{"compound": "quartz (silica)", "space_group": "P3₂21", "system": "N–N defect pair (N_O–N_O), charge +1, spin 1/2, about C1 symmetry, nucleus: O with 2 Si at 1.59 to 1.63 Å, 2.74 Å from the atom with the most spin", "method": "HSE06", "¹⁷O hyperfine coupling (Axx + Ayy + Azz)/3 [MHz]": -5.51, "¹⁷O dipolar hyperfine coupling T (A∥ = a_iso + 2T) [MHz]": -2.18, "electric quadrupole interaction constant eQV_zz/h of O-17 [MHz]": -5.39, "quadrupole asymmetry parameter": 0.15, "spin density integrated over the atom's Voronoi cell [electrons]": 0.011, "atomic s spin population ρs (PAW sphere) [electrons]": 0.001}
{"compound": "ferroelectric orthorhombic hafnium oxide", "system": "O-site vacancy, charge -1, spin 1/2, on the O site with 4 Hf at a mean 2.18 Å, about C1 symmetry, nucleus: O with 3 Hf at 2.02 to 2.17 Å, 5.5 Å from the atom with the most spin", "method": "PBEsol on HSE06 geometries", "remark": "the electron may be partly the host's own", "¹⁷O hyperfine coupling (Axx + Ayy + Azz)/3 [MHz]": -5.46, "¹⁷O dipolar hyperfine coupling T (A∥ = a_iso + 2T) [MHz]": -0.74, "electric quadrupole interaction constant eQV_zz/h of O-17 [MHz]": 1.48, "spin density integrated over the atom's Voronoi cell [electrons]": 0.006}